DFT results

Crystal; System; Method; Remark; Free carriers per dopant in the host bands; Calculated intrinsic band gap of the host material [eV]; Calculated occupied–unoccupied gap of the doped cell on the sampled k-grid [eV]
heavily boron-doped AlN (P63mc, 2.78% of the aluminum replaced, 1.3×10²¹ dopant atoms/cm³); regularly spaced neutral dopants, constrained to the pristine r2SCAN cell, no SO coupling; HSE06 on r²SCAN geometries; not checked against measurements; 0.00; 5.582; 5.457